First-principles data

r2SCAN predicts that LiBaLaWO$_6$ (R3, #146) has a calculated band gap E$_g$ of 3.6 eV.

r2SCAN+rVV10 gives Zn$_4$PNCl$_2$ (I$\bar{4}$2m, #121) (face: (0 0 1)) (remark: with most of the surface rearranged) a mean surface energy of the equilibrium morphology of 0.51 J/m², a percentage area of the main crystallographic form in the equilibrium habit of 64 %, an ECS flatness of 1, a crystal elongation from the Wulff construction of 1.02, an equilibrium crystal shape (ECS) sphericity Ψ of 0.84 and a ΔE$_f$ (5 nm particle) of -0.548 eV per atom.

r2SCAN+rVV10 predicts that the (211) surface of InCl (I-42m) has an E$_{surf}$ of 0.3 J/m².

r2SCAN+rVV10 predicts that the (001) surface of PtRhSbTe3 (P21) has a work function of 4.7 eV.

r2SCAN predicts that Nb12Si11B (Amm2) has a magnetic moment per atom of 0.0 μB/atom.

r2SCAN predicts that the HfZr$_2$S(121) surface (P4$_2$/n, #86) has a work function of 3.4 eV.

HSE06 gives ordered HgIn$_2$SnSe$_{0.5}$S$_{5.5}$ (C2/m, #12) a calculated E$_g$^dir of 1.67 eV.

the study of a defect (r2SCAN+rVV10, against HSE06's band edges) predicts that the H$_{\mathrm{i}}$ defect in Al$_5$C$_3$N (P6$_3$/mmc, #194) has a defect formation energy at mid-gap under the most favorable growth conditions of 1.07 eV.

HSE06 with spin-orbit coupling where it matters, averaged at 300 K, over all directions gives Mg$_2$CdS$_3$ (Cmc2$_1$, #36) (carriers: holes) a ⟨m$_h$*⟩ (HSE06) of 1.81 m0.

r2SCAN gives the kyanite-type Al$_2$GeO$_5$(001) surface an ionisation energy of 7.4 eV.

r2SCAN gives Sc$_3$Sb$_5$O$_{12}$ (I$\bar{4}$3m, #217) a bulk modulus B of 85 GPa.

HSE06, as a correction to r2SCAN+rVV10 gives the (001) surface of barium titanium nitride BaTiN2 (P4/nmm, no. 129) a HSE06-calculated ionization energy (IE) of 2.13 eV and an E$_{vac}$ − E$_{CBM}$ (HSE06, most stable face) of 0.42 eV.

r2SCAN+rVV10 gives the ZnIn$_2$SiP$_4$(010) surface (Pc, #7) an ionisation energy of 5.4 eV.

PBEsol gives Nb$_3$Pd$_7$Te$_2$ (Immm, #71) a G-modulus of 40 GPa and a Young's modulus (Y) of 98 GPa.

r2SCAN gives LaNi$_2$Pt$_3$ (P6/mmm, #191) a ρ$_{calc}$ of 13.84 g/cc, a signed distance to the hull of all other phases (positive above) of -15 meV/atom and a cohesive energy E$_c$ of 5.76 eV per atom.

r2SCAN+U predicts that Cr2IrNb3O12 (I41md) has a ΔH$_f$ of -2.5 eV per atom.